Computed values

[PBEsol] La2ScAlO6 (space group No. 123), P = 8 GPa: calculated Eg = 2.8 eV